First-principles data

With r2SCAN, we obtain for a Zn atom (neighbours O at 1.81, 1.88 and 1.98 Å; nearest metal In at 2.94 Å; 2.48 Å from the defect) at an O vacancy (charge +2; the missing O was bonded to 2 In and 1 Zn; nearest metals In at 2.4 Å, Zn at 2.5 Å, In at 2.6 Å, In at 3.3 Å and In at 3.6 Å) in amorphous 10:1:1 indium-gallium-zinc oxide (remark: not checked against measurements; a learned potential made the glass; the structure isn't a minimum in HSE06; includes a lasting rearrangement of the glass; without the cell's charged background, about 0.2 eV higher per unit of positive charge; with the core hole its sign may differ) an initial-state Zn 1s core-level binding energy shift relative to the Zn average in the defect-free film of 0.85 eV and an initial-state ΔBE(Zn 1s) vs. the same atom without the defect of 1.21 eV.

Calculations on a Zn atom (with a share of the trapped electrons; neighbours O at 2.01, 2.03 and 2.04 Å; nearest metal Zn at 2.66 Å; 1.55 Å from the defect) at an O vacancy (charge 0; the missing O was bonded to 2 In and 2 Zn; nearest metals Zn at 1.6 Å, Zn at 1.7 Å, In at 2.0 Å, In at 2.3 Å and Ga at 3.3 Å) in amorphous 5:1:3 indium-gallium-zinc oxide with r2SCAN (remark: not checked against measurements; a learned potential made the glass; the structure isn't a minimum in HSE06; with the core hole its sign may differ) yield an initial-state Zn 1s core-level binding energy shift relative to the Zn average in the defect-free film of 1.27 eV and an initial-state ΔBE(Zn 1s) vs. the same atom without the defect of 1.00 eV.

With r2SCAN, we obtain for a Zn atom (bonded to 4 O; 3.90 Å from the defect) at an O vacancy (charge 0; the missing O was bonded to 2 Ga and 1 Zn; nearest metals Zn at 1.4 Å, Ga at 1.7 Å, Ga at 3.0 Å, Ga at 3.1 Å and Ga at 3.4 Å) in gallium zinc oxide (amorphous, 1 Ga per 1 Zn) (remark: not checked against measurements; a learned potential made the glass; with the core hole its sign may differ) an initial-state Zn 1s core-level binding energy shift relative to the Zn average in the defect-free film of -0.03 eV and an initial-state ΔBE(Zn 1s) vs. the same atom without the defect of -0.06 eV.

Calculations on a Zn atom (neighbours O at 1.94, 1.97, 1.97 and 1.99 Å; nearest metal Zn at 2.76 Å; 2.33 Å from the defect) at interstitial H (charge +1; as a hydroxyl; nearest metals Zn at 2.3 Å, Zn at 2.3 Å, Zn at 2.6 Å, Zn at 2.6 Å and Zn at 2.7 Å) in indium zinc oxide (amorphous, 1 In per 5 Zn) with r2SCAN (remark: not checked against measurements; a learned potential made the glass; without the cell's charged background, about 0.2 eV higher per unit of positive charge; with the core hole its sign may differ) yield an initial-state Zn 1s core-level binding energy shift relative to the Zn average in the defect-free film of -0.27 eV and an initial-state ΔBE(Zn 1s) vs. the same atom without the defect of -0.17 eV.

With r2SCAN, we obtain for a Zn atom (bonded to 5 O; 3.92 Å from the defect) at an O vacancy (charge +2; the missing O was bonded to 4 Zn; nearest metals Zn at 2.1 Å, Zn at 2.4 Å, Zn at 2.6 Å, Zn at 3.0 Å and Ga at 3.2 Å) in gallium zinc oxide (amorphous, 1 Ga per 5 Zn) (remark: not checked against measurements; a learned potential made the glass; includes a lasting rearrangement of the glass; without the cell's charged background, about 0.2 eV higher per unit of positive charge; with the core hole its sign may differ) an initial-state Zn 1s core-level binding energy shift relative to the Zn average in the defect-free film of 0.05 eV and an initial-state ΔBE(Zn 1s) vs. the same atom without the defect of -0.05 eV.

Calculations on a Zn atom (bonded to 4 O; 3.93 Å from the defect) at an O vacancy (charge 0; the missing O was bonded to 2 Ga and 1 Zn; nearest metals Ga at 1.5 Å, Ga at 1.6 Å, Zn at 2.2 Å, Zn at 3.6 Å and Zn at 3.6 Å) in amorphous 1:4:1 indium-gallium-zinc oxide with r2SCAN (remark: not checked against measurements; a learned potential made the glass; with the core hole its sign may differ) yield an initial-state Zn 1s core-level binding energy shift relative to the Zn average in the defect-free film of -0.23 eV and an initial-state ΔBE(Zn 1s) vs. the same atom without the defect of 0.05 eV.

Calculations on a Zn atom (bonded to 4 O; 3.82 Å from the defect) at an O vacancy holding one H (charge +1; as H on metal; the missing O was bonded to 1 In and 2 Zn; nearest metals Zn at 1.9 Å, In at 1.9 Å, Zn at 2.4 Å, In at 3.4 Å and In at 3.5 Å) in amorphous In-Zn oxide (In:Zn = 2:1) with r2SCAN (remark: not checked against measurements; a learned potential made the glass; without the cell's charged background, about 0.2 eV higher per unit of positive charge; with the core hole its sign may differ) yield an initial-state Zn 1s core-level binding energy shift relative to the Zn average in the defect-free film of 0.48 eV and an initial-state ΔBE(Zn 1s) vs. the same atom without the defect of -0.06 eV.

With r2SCAN, we obtain for a Zn atom (bonded to 4 O; 3.95 Å from the defect) at an O vacancy (charge 0; the missing O was bonded to 1 In, 2 Ga and 1 Zn; nearest metals In at 1.6 Å, Ga at 2.0 Å, Zn at 2.1 Å, Ga at 2.2 Å and Zn at 3.6 Å) in amorphous In-Ga-Zn oxide (In:Ga:Zn = 1:3:2) (remark: not checked against measurements; a learned potential made the glass; with the core hole its sign may differ) an initial-state Zn 1s core-level binding energy shift relative to the Zn average in the defect-free film of 0.56 eV and an initial-state ΔBE(Zn 1s) vs. the same atom without the defect of 0.17 eV.

With r2SCAN, we obtain for a Zn atom (bonded to 4 O; 3.74 Å from the defect) at interstitial H (charge -1; as H on metal; nearest metals Zn at 1.6 Å, In at 1.9 Å, Zn at 2.7 Å, Zn at 3.0 Å and Zn at 3.1 Å) in amorphous In-Zn oxide (In:Zn = 1:3) (remark: not checked against measurements; a learned potential made the glass; usually not the lowest form at this charge; without the cell's charged background, about 0.2 eV higher per unit of positive charge; with the core hole its sign may differ) an initial-state Zn 1s core-level binding energy shift relative to the Zn average in the defect-free film of -0.07 eV and an initial-state ΔBE(Zn 1s) vs. the same atom without the defect of -0.10 eV.

Calculations on a Zn atom (bonded to 4 O; 3.52 Å from the defect) at an O vacancy holding one H (charge -1; as H on metal; the missing O was bonded to 1 In, 1 Ga and 2 Zn; nearest metals In at 2.0 Å, Zn at 2.0 Å, Zn at 2.1 Å, Ga at 2.2 Å and Zn at 3.4 Å) in amorphous 1:1:2 indium-gallium-zinc oxide with r2SCAN (remark: not checked against measurements; a learned potential made the glass; metals trap two of the electrons, and in HSE06 such forms are almost never as stable as charge +1; without the cell's charged background, about 0.2 eV higher per unit of positive charge; with the core hole its sign may differ) yield an initial-state Zn 1s core-level binding energy shift relative to the Zn average in the defect-free film of -0.38 eV and an initial-state ΔBE(Zn 1s) vs. the same atom without the defect of -0.06 eV.

With r2SCAN, we obtain for a Zn atom (with a share of the trapped electrons; neighbours O at 1.94, 2.11 and 2.26 Å; nearest metal Zn at 2.37 Å; 3.62 Å from the defect) at interstitial H (charge -1; as a hydroxyl; nearest metals Ga at 2.3 Å, Zn at 2.4 Å, Ga at 2.6 Å, Ga at 2.7 Å and Zn at 2.8 Å) in gallium zinc oxide (amorphous, 1 Ga per 2 Zn) (remark: not checked against measurements; a learned potential made the glass; it may ionize in a larger cell; metals trap two of the electrons, and in HSE06 such forms are almost never as stable as charge +1; without the cell's charged background, about 0.2 eV higher per unit of positive charge; with the core hole its sign may differ) an initial-state Zn 1s core-level binding energy shift relative to the Zn average in the defect-free film of 0.28 eV and an initial-state ΔBE(Zn 1s) vs. the same atom without the defect of -0.43 eV.

Calculations on a Zn atom (neighbours O at 1.88, 1.96 and 2.02 Å; H at 1.68 Å; nearest metal Zn at 2.72 Å; 1.68 Å from the defect) at an O vacancy holding two H (charge +2; as one H on metal and a hydroxyl; the missing O was bonded to 1 In and 3 Zn; nearest metals Zn at 1.7 Å, In at 1.9 Å, Zn at 2.2 Å, Zn at 2.7 Å and In at 3.3 Å) in indium zinc oxide (amorphous, 1 In per 2 Zn) with r2SCAN (remark: not checked against measurements; a learned potential made the glass; without the cell's charged background, about 0.2 eV higher per unit of positive charge; with the core hole its sign may differ) yield an initial-state Zn 1s core-level binding energy shift relative to the Zn average in the defect-free film of 1.08 eV and an initial-state ΔBE(Zn 1s) vs. the same atom without the defect of 0.94 eV.

With r2SCAN, we obtain for a Zn atom (neighbours O at 1.98, 1.99, 2.07 and 2.30 Å; H at 1.65 Å; nearest metal Zn at 2.61 Å; 1.65 Å from the defect) at interstitial H (charge -1; as H on metal; nearest metals Zn at 1.7 Å, Zn at 1.7 Å, Ga at 2.9 Å, Zn at 3.1 Å and Ga at 3.4 Å) in amorphous In-Ga-Zn oxide (In:Ga:Zn = 1:3:6) (remark: not checked against measurements; a learned potential made the glass; usually not the lowest form at this charge; without the cell's charged background, about 0.2 eV higher per unit of positive charge; with the core hole its sign may differ) an initial-state Zn 1s core-level binding energy shift relative to the Zn average in the defect-free film of 0.10 eV and an initial-state ΔBE(Zn 1s) vs. the same atom without the defect of -0.07 eV.

With r2SCAN, we obtain for a Zn atom (bonded to 4 O; to 5 O without the defect; 2.52 Å from the defect) at an O vacancy (charge 0; the missing O was bonded to 2 Ga and 2 Zn; nearest metals Ga at 1.6 Å, Ga at 1.8 Å, Zn at 2.5 Å, Zn at 2.6 Å and Zn at 2.8 Å) in amorphous Ga-Zn oxide (Ga:Zn = 2:1) (remark: not checked against measurements; a learned potential made the glass; with the core hole its sign may differ) an initial-state Zn 1s core-level binding energy shift relative to the Zn average in the defect-free film of 0.01 eV and an initial-state ΔBE(Zn 1s) vs. the same atom without the defect of 0.24 eV.

Calculations on a Zn atom (with a share of the trapped electrons; neighbours O at 1.93, 2.01 and 2.09 Å; nearest metal In at 2.62 Å; 4.12 Å from the defect) at interstitial H (charge -1; as a hydroxyl; nearest metals Ga at 2.4 Å, In at 2.5 Å, Ga at 2.5 Å, Zn at 2.6 Å and Zn at 2.6 Å) in amorphous 5:1:6 indium-gallium-zinc oxide with r2SCAN (remark: not checked against measurements; a learned potential made the glass; it may ionize in a larger cell; metals trap two of the electrons, and in HSE06 such forms are almost never as stable as charge +1; includes a lasting rearrangement of the glass; without the cell's charged background, about 0.2 eV higher per unit of positive charge; with the core hole its sign may differ) yield an initial-state Zn 1s core-level binding energy shift relative to the Zn average in the defect-free film of 0.75 eV and an initial-state ΔBE(Zn 1s) vs. the same atom without the defect of 0.53 eV.

With r2SCAN, we obtain for a Zn atom (bonded to 4 O; 3.91 Å from the defect) at an O vacancy (charge +2; the missing O was bonded to 1 In and 2 Zn; nearest metals Zn at 1.9 Å, Zn at 2.2 Å, Zn at 2.6 Å, In at 3.0 Å and In at 3.4 Å) in amorphous In-Ga-Zn oxide (In:Ga:Zn = 1:1:4) (remark: not checked against measurements; a learned potential made the glass; without the cell's charged background, about 0.2 eV higher per unit of positive charge; with the core hole its sign may differ) an initial-state Zn 1s core-level binding energy shift relative to the Zn average in the defect-free film of -0.54 eV and an initial-state ΔBE(Zn 1s) vs. the same atom without the defect of -0.07 eV.

Calculations on a Zn atom (neighbours O at 1.93, 2.01, 2.04, 2.16 and 2.26 Å; nearest metal Zn at 2.84 Å; 2.36 Å from the defect) at interstitial H (charge +1; as a hydroxyl; nearest metals Zn at 2.4 Å, In at 2.6 Å, Zn at 2.7 Å, In at 2.7 Å and In at 2.8 Å) in indium zinc oxide (amorphous, 5 In per 1 Zn) with r2SCAN (remark: not checked against measurements; a learned potential made the glass; without the cell's charged background, about 0.2 eV higher per unit of positive charge; with the core hole its sign may differ) yield an initial-state Zn 1s core-level binding energy shift relative to the Zn average in the defect-free film of 0.23 eV and an initial-state ΔBE(Zn 1s) vs. the same atom without the defect of 0.39 eV.

With r2SCAN, we obtain for a Zn atom (with a share of the trapped electrons; neighbours O at 1.96 and 2.02 Å; H at 1.84 Å; nearest metal Ga at 2.46 Å; 1.58 Å from the defect) at an O vacancy holding one H (charge -1; as H on metal; the missing O was bonded to 1 In, 2 Ga and 1 Zn; nearest metals Zn at 1.6 Å, Ga at 2.0 Å, Ga at 2.1 Å, In at 2.5 Å and Ga at 2.9 Å) in amorphous 2:3:1 indium-gallium-zinc oxide (remark: not checked against measurements; a learned potential made the glass; it may ionize in a larger cell; metals trap two of the electrons, and in HSE06 such forms are almost never as stable as charge +1; without the cell's charged background, about 0.2 eV higher per unit of positive charge; with the core hole its sign may differ) an initial-state Zn 1s core-level binding energy shift relative to the Zn average in the defect-free film of 0.95 eV and an initial-state ΔBE(Zn 1s) vs. the same atom without the defect of 0.56 eV.

With r2SCAN, we obtain for a Zn atom (bonded to 4 O; 3.75 Å from the defect) at interstitial H (charge -1; as H on metal; nearest metals Ga at 1.5 Å, In at 2.3 Å, Ga at 3.4 Å, Ga at 3.7 Å and Zn at 3.8 Å) in amorphous In-Ga-Zn oxide (In:Ga:Zn = 3:2:1) (remark: not checked against measurements; a learned potential made the glass; usually not the lowest form at this charge; includes a lasting rearrangement of the glass; without the cell's charged background, about 0.2 eV higher per unit of positive charge; with the core hole its sign may differ) an initial-state Zn 1s core-level binding energy shift relative to the Zn average in the defect-free film of -0.06 eV and an initial-state ΔBE(Zn 1s) vs. the same atom without the defect of 0.33 eV.

With r2SCAN, we obtain for a Zn atom (neighbours O at 1.94, 2.00, 2.15 and 2.17 Å; H at 1.68 Å; nearest metal In at 2.88 Å; 1.45 Å from the defect) at an O vacancy holding one H (charge +1; as H on metal; the missing O was bonded to 2 In and 2 Zn; nearest metals Zn at 1.5 Å, In at 2.2 Å, In at 2.3 Å, Zn at 2.3 Å and Zn at 3.4 Å) in amorphous In-Ga-Zn oxide (In:Ga:Zn = 3:1:1) (remark: not checked against measurements; a learned potential made the glass; without the cell's charged background, about 0.2 eV higher per unit of positive charge; with the core hole its sign may differ) an initial-state Zn 1s core-level binding energy shift relative to the Zn average in the defect-free film of 0.42 eV and an initial-state ΔBE(Zn 1s) vs. the same atom without the defect of 0.19 eV.

With r2SCAN, we obtain for a Zn atom (bonded to 4 O; 2.53 Å from the defect) at an O vacancy (charge +2; the missing O was bonded to 1 In, 1 Ga and 1 Zn; nearest metals Zn at 1.9 Å, In at 2.2 Å, Zn at 2.5 Å, Ga at 3.1 Å and Zn at 3.4 Å) in amorphous InGaZnO4 (cooled at 270 K/ps) (remark: not checked against measurements; a learned potential made the glass; includes a lasting rearrangement of the glass; without the cell's charged background, about 0.2 eV higher per unit of positive charge; with the core hole its sign may differ) an initial-state Zn 1s core-level binding energy shift relative to the Zn average in the defect-free film of 0.37 eV and an initial-state ΔBE(Zn 1s) vs. the same atom without the defect of 0.48 eV.

With r2SCAN, we obtain for a Zn atom (bonded to 4 O; 2.61 Å from the defect) (the higher in shift of 2 such) at an O vacancy holding two H (charge +2; as one H on metal and a hydroxyl; the missing O was bonded to 3 In and 1 Zn; nearest metals In at 2.0 Å, Zn at 2.3 Å, In at 2.4 Å, In at 2.8 Å and Zn at 2.8 Å) in amorphous 2:1:3 indium-gallium-zinc oxide (remark: not checked against measurements; a learned potential made the glass; without the cell's charged background, about 0.2 eV higher per unit of positive charge; with the core hole its sign may differ) an initial-state Zn 1s core-level binding energy shift relative to the Zn average in the defect-free film of 0.01 eV and an initial-state ΔBE(Zn 1s) vs. the same atom without the defect of 0.15 eV.

With r2SCAN, we obtain for a Zn atom (bonded to 4 O; 3.46 Å from the defect) at interstitial H (charge -1; as a hydroxyl; nearest metals Ga at 2.3 Å, Zn at 2.5 Å, In at 2.6 Å, In at 2.8 Å and Zn at 2.8 Å) in amorphous In-Ga-Zn oxide (In:Ga:Zn = 3:1:2) (remark: not checked against measurements; a learned potential made the glass; it may ionize in a larger cell; metals trap two of the electrons, and in HSE06 such forms are almost never as stable as charge +1; without the cell's charged background, about 0.2 eV higher per unit of positive charge; with the core hole its sign may differ) an initial-state Zn 1s core-level binding energy shift relative to the Zn average in the defect-free film of 0.32 eV and an initial-state ΔBE(Zn 1s) vs. the same atom without the defect of -0.10 eV.

With r2SCAN, we obtain for a Zn atom (bonded to 4 O; 3.45 Å from the defect) at an O vacancy holding one H (charge +1; as H on metal; the missing O was bonded to 1 In and 2 Zn; nearest metals Zn at 1.7 Å, Zn at 1.9 Å, In at 2.2 Å, Zn at 3.3 Å and Zn at 3.5 Å) in indium zinc oxide (amorphous, 1 In per 1 Zn) (remark: not checked against measurements; a learned potential made the glass; without the cell's charged background, about 0.2 eV higher per unit of positive charge; with the core hole its sign may differ) an initial-state Zn 1s core-level binding energy shift relative to the Zn average in the defect-free film of -0.16 eV and an initial-state ΔBE(Zn 1s) vs. the same atom without the defect of 0.04 eV.